Simulation summary

transition-state theory on r²SCAN+rVV10 gives the reaction OH* + BuPO3H2 → O2P(OH)Bu* + H2O (BuPO3H2 = butylphosphonic acid) on hydroxylated monoclinic ZrO2(-111), with 4.5 bridging OH per nm² (1.33 nm² cell, gas at 10 Pa) (remark: this method missed its lab check on sticking probabilities; an upper limit; no saddle was found; with estimated vibrations) a log10 of the reaction probability per collision (250 °C) of 0.0.

transition-state theory with Eckart tunneling on ωB97M-V//ωB97X-D3(BJ) predicts that gas-phase abstraction from Al(C<sub>2</sub>H<sub>5</sub>)<sub>3</sub> by CH<sub>3</sub> to form Al(CH<sub>3</sub>CH)(C<sub>2</sub>H<sub>5</sub>)<sub>2</sub> and CH<sub>4</sub> has a log10 of the reaction probability per collision (100 °C, high-pressure limit) of -7.9, a log10 of the reaction probability per collision (200 °C, high-pressure limit) of -7.1, a log10 of the reaction probability per collision (300 °C, high-pressure limit) of -6.4 and a log10 of the reaction probability per collision (400 °C, high-pressure limit) of -6.0.

transition-state theory with Eckart tunneling on ωB97M-V//ωB97X-D3(BJ) gives the protonolysis channel of the gas-phase MoCl<sub>4</sub> + (CH<sub>3</sub>)<sub>3</sub>CNH<sub>2</sub> reaction leading to Mo((CH<sub>3</sub>)<sub>3</sub>CNH)Cl<sub>3</sub> + HCl (remark: this method missed its lab check on rates) a log10 of the reaction probability per collision (100 °C, high-pressure limit) of -9.8, a log10 of the reaction probability per collision (200 °C, high-pressure limit) of -8.9, a log10 of the reaction probability per collision (300 °C, high-pressure limit) of -8.2 and a log10 of the reaction probability per collision (400 °C, high-pressure limit) of -7.7.

transition-state theory with Eckart tunneling on ωB97M-V//ωB97X-D3(BJ) predicts that the gas-phase silylation Ni(CH2CHCH2)Cp + SiH2Cl2 → Ni(SiHCl2)Cp + CH3CHCH2 (remark: not checked against measurements; part of the path wasn't followed, so the barrier may be higher) has a log10 of the reaction probability per collision (100 °C, high-pressure limit) of -13.2, a log10 of the reaction probability per collision (200 °C, high-pressure limit) of -11.6, a log10 of the reaction probability per collision (300 °C, high-pressure limit) of -10.5 and a log10 of the reaction probability per collision (400 °C, high-pressure limit) of -9.8.

transition-state theory with Eckart tunneling on ωB97M-V//ωB97X-D3(BJ) gives the gas-phase abstraction Pt(MeCp)(CH3)3 + H → Pt(MeCp)(CH2)(CH3)2 + H2 (remark: not checked against measurements) a log10 of the reaction probability per collision (100 °C, high-pressure limit) of -6.4, a log10 of the reaction probability per collision (200 °C, high-pressure limit) of -5.7, a log10 of the reaction probability per collision (300 °C, high-pressure limit) of -5.2 and a log10 of the reaction probability per collision (400 °C, high-pressure limit) of -4.8.

transition-state theory with Eckart tunneling on ωB97M-V//ωB97X-D3(BJ) gives the gas-phase ligand exchange SiHCl3 + Al(N(CH3)2)3 → SiHCl2N(CH3)2 + Al(N(CH3)2)2Cl (remark: not checked against measurements; overstated, as the saddle lies below the reactants) a log10 of the reaction probability per collision (100 °C, high-pressure limit) of -3.9, a log10 of the reaction probability per collision (200 °C, high-pressure limit) of -4.4, a log10 of the reaction probability per collision (300 °C, high-pressure limit) of -4.7 and a log10 of the reaction probability per collision (400 °C, high-pressure limit) of -4.9.

transition-state theory on optB88-vdW//r²SCAN+rVV10 gives the reaction AlHMe2 → AlMe2* + H* (AlHMe2 = hydridodimethylaluminium) on clean (111) facet of Cu (cell footprint 0.88 nm², gas pressure set to 10 Pa) (remark: r2SCAN+rVV10 missed its lab check on sticking probabilities; no saddle was found) a log10 of the reaction probability per collision (250 °C) of 0.0.

transition-state theory on r²SCAN+rVV10 predicts that the reaction C4H10O3P* + H2O → BuPO3H2 + OH* at a full inhibitor layer of butylphosphonic acid (bound by BuPO3H2 → PC4H10O3* + ½ H2; 5.7 per nm²) on clean (0001) facet of Ru (cell footprint 1.57 nm², gas pressure set to 10 Pa) (remark: this method missed its lab check on layers' densities and losses; a higher saddle may lie on the way; a lower path may exist) has a log10 of the reaction probability per collision (250 °C) of -15.3.

transition-state theory with Eckart tunneling on ωB97M-V//ωB97X-D3(BJ) gives the gas-phase silylation Ti(N(CH3)2)2Cl2 + SiH4 → Ti(N(CH3)2)2(SiH3)Cl + HCl (remark: not checked against measurements) a log10 of the reaction probability per collision (100 °C, high-pressure limit) of -32.3, a log10 of the reaction probability per collision (200 °C, high-pressure limit) of -26.4, a log10 of the reaction probability per collision (300 °C, high-pressure limit) of -22.5 and a log10 of the reaction probability per collision (400 °C, high-pressure limit) of -19.7.

transition-state theory with Eckart tunneling on ωB97M-V//ωB97X-D3(BJ) predicts that the protonolysis channel of the gas-phase IrF<sub>6</sub> + (CH<sub>3</sub>)<sub>3</sub>CNH<sub>2</sub> reaction leading to Ir((CH<sub>3</sub>)<sub>3</sub>CNH)F<sub>5</sub> + HF (remark: this method missed its lab check on rates; needs a change of spin, so may be far slower; strong spin-orbit coupling is left out) has a log10 of the reaction probability per collision (100 °C, quartet path, high-pressure limit) of -8.2, a log10 of the reaction probability per collision (200 °C, quartet path, high-pressure limit) of -7.3, a log10 of the reaction probability per collision (300 °C, quartet path, high-pressure limit) of -6.6 and a log10 of the reaction probability per collision (400 °C, quartet path, high-pressure limit) of -6.2.

transition-state theory with Eckart tunneling on ωB97M-V//ωB97X-D3(BJ) gives the metathesis reaction Nb(CH<sub>3</sub>)<sub>3</sub>Cl<sub>2</sub> + SiH<sub>2</sub>Cl<sub>2</sub> → Nb(CH<sub>3</sub>)<sub>2</sub>Cl<sub>3</sub> + SiH<sub>2</sub>ClCH<sub>3</sub> in the gas phase (remark: not checked against measurements) a log10 of the reaction probability per collision (100 °C, high-pressure limit) of -26.5, a log10 of the reaction probability per collision (200 °C, high-pressure limit) of -22.2, a log10 of the reaction probability per collision (300 °C, high-pressure limit) of -19.3 and a log10 of the reaction probability per collision (400 °C, high-pressure limit) of -17.3.

transition-state theory with Eckart tunneling on ωB97M-V//ωB97X-D3(BJ) gives the homogeneous gas reaction of RhCl₃ with N₂O yielding RhOCl₃ and N₂ by transfer of an oxygen atom (remark: this method missed its lab check on rates; a ground state's spin is unsure) a log10 of the reaction probability per collision (100 °C, high-pressure limit) of -18.3, a log10 of the reaction probability per collision (200 °C, high-pressure limit) of -15.1, a log10 of the reaction probability per collision (300 °C, high-pressure limit) of -13.1 and a log10 of the reaction probability per collision (400 °C, high-pressure limit) of -11.6.